First-principles data

NbWB2 [Amm2] by GGA-PBEsol → density of states within about 0.2 eV of the Fermi level 0.368 states/eV per atom, mean Fermi velocity 5.968 10⁵ m/s
Mo-Co-Ni compound MoCoNi$_2$ [F$\bar{4}$3m] by GGA-PBE → density of states within about 0.2 eV of the Fermi level 1.078 states/eV per atom, mean Fermi velocity 1.874 10⁵ m/s, spin polarisation near the Fermi level 23.90 %, largest spin moment on one atom 0.650 μB
Nb-Mo compound NbMo [Imma] by GGA-PBE → density of states within about 0.2 eV of the Fermi level 0.615 states/eV per atom, mean Fermi velocity 6.718 10⁵ m/s, shear modulus (Hill average) 81.38 GPa, Young's modulus (Hill average) 216.8 GPa, Drude plasma energy (mean over directions) 7.215 eV, resistivity times mean free path, ρλ (mean over directions) 7.524 10⁻¹⁶ Ω m²
Co2LaTaN4 [I-4m2], at 6 GPa by GGA-PBEsol → density of states within about 0.2 eV of the Fermi level 0.985 states/eV per atom, spin polarisation near the Fermi level -56.05 %, largest spin moment on one atom 1.947 μB
lutetium gold germanide (LuAuGe) [P6$_3$mc], ε_[11$\bar{2}$0] = +0.75%, uniaxial by GGA-PBE (remark: doubtful) → density of states within about 0.2 eV of the Fermi level 0.150 states/eV per atom
Au-Cu-Sn compound Au$_3$Cu$_3$Sn$_2$ [Amm2], ε_[010] = -1.5%, uniaxial by r²SCAN → density of states within about 0.2 eV of the Fermi level 0.257 states/eV per atom, energy relative to the unstrained cell 0.523 meV/atom, uniaxial stress, positive in tension -0.578 GPa
CuAl4 [C2/m], at 10 GPa by WC → density of states within about 0.2 eV of the Fermi level 0.342 states/eV per atom
PdCd3 [Pm-3m], on the lattice of ZrCd3 by r²SCAN → density of states within about 0.2 eV of the Fermi level 0.317 states/eV per atom, mean Fermi velocity 12.24 10⁵ m/s